DFT results

vdW-DF3-opt2 run on trigonal Li2(NH3)2Te [P-3m1, #164] finished: ρ = 1.84 g/cm³, E_hull (compound itself excluded from the hull) = 39 meV atom⁻¹
r²SCAN run on Ag3Mg2O2(AsO4) [Cm] finished: lowest E_f (antisite pair) = 0.04 eV
r²SCAN run on hexagonal CsC8 (cesium graphite) [P6_222, #180] finished: bulk modulus B = 104 GPa
r²SCAN run on trigonal SrCa2Al6C6 [P-3m1, #164] finished: magnetization M = 0.00 μB per atom